Simulation summary

Q: What does r²SCAN + T-matrix and Boltzmann transport give for Ni at the C position (NiC) in 3C-silicon carbide (q = +2, Ni relaxed into a vacancy–Ni_i-like complex, phonon–electron scattering omitted, n$_{def}$ = 1 × 10^20 cm^-3) (remark: this method missed its lab check on dopants that give free carriers; the defect's scattering is probably a little low; may not be converged in the phonon mesh)?
A: The lattice thermal conductivity κ$_{L}$ at 300 K including only the force-constant perturbation of the defect is 210 W m⁻¹ K⁻¹.